Computed values

LaIn₂S₄ in Cmcm, No. 63 was studied in r²SCAN, where its shortest In–S distance equals 2.61 Å and its shortest La–S distance equals 2.89 Å.

LaZr₂ in Cmcm, No. 63 was studied in r²SCAN, where its Zr–Zr nearest-neighbor distance equals 3.11 Å and its La–La nearest-neighbor distance equals 3.34 Å.

Within r2SCAN+U, Pu2Br3F in C2/m is found to have a shortest Pu–F distance of 2.49 Å and a shortest Pu–Br distance of 3.06 Å.

Within r2SCAN+rVV10, Ac₃SiSe₂ in Immm, No. 71 is found to have a shortest Ac–Si distance of 3.13 Å and a shortest Ac–Se distance of 3.18 Å.